DFT results

With PBEsol, we obtain for a neutral gallium monovacancy in In₂GaSb₃ (No. 156) (in-plane biaxial strain of +2%, (0001) orientation (pseudocubic {111}), 24-atom simulation cell) (remark: doubtful) a DOS within ~0.4 eV of E_F of 0.305 states/eV per atom.
With PBEsol, we obtain for a neutral antimony monovacancy in Co₂Sb (No. 129) (24-atom supercell) a DOS within ~0.4 eV of E_F of 1.389 states/eV per atom, a spin polarization P close to the Fermi level of -52.56 % and a max. atomic spin moment m_s of 1.328 μ_B.